Computed values

orthorhombic IrZr23N12 in Pmm2 was studied in r2SCAN meta-GGA, where its density equals 7.12 g/cm³, its energy above competing phases equals 120 meV/atom, its cohesive energy equals 6.74 eV/atom and its states at Fermi level equals 0.44 per eV per atom. Within r2SCAN, against HSE06's band edges, an Ir-for-Si substitution in 8H-silicon carbide is found to have a defect's donor level, below the conduction-band bottom of 0.99 eV and a defect's deepest level, from the nearer band edge of 0.99 eV. Within r2SCANh, Cu16Zn8Sn7GeS32 in Cm is found to have a density of 4.57 g/cm³ and an energy above competing phases of 7 meV/atom. triclinic Mo2CrLiO8 in P-1 was studied in r2SCAN+U, where its shear modulus equals 32 GPa and its Young's modulus equals 82 GPa.